CaCdCu4O6 (space group Pmm2) by vdW-DF3-opt1 -> N(E) within ~0.4 eV of EF 0.288 states/eV per atom
AgNCO (space group Pm) by r²SCAN+D3(BJ) -> volume 13.6 A^3/atom
BeZn5S4Te2 (space group R3, rhombohedral) by GW (G0W0@r²SCAN) -> calculated band gap 2.48 eV
Rb2MgH4 (space group I4/mmm, tetragonal) by HSE06 -> heat of formation -0.26 eV per atom
MgAlInS2Te2 (space group C2, monoclinic) by LDA (remark: doubtful: it includes the strain energy of another functional's geometry) -> heat of formation -0.76 eV per atom
UCoP2 (space group P4/nmm, tetragonal) by r²SCAN (remark: doubtful) -> volume 15.9 A^3/atom
AlVO4 (space group I41/amd) by PBEsol -> effective mass of electrons 2.73 mₑ
CaBi2S4 (space group R-3m, rhombohedral) by r²SCAN+D4 -> hole eff. mass (directional harmonic avg.) 0.852 mₑ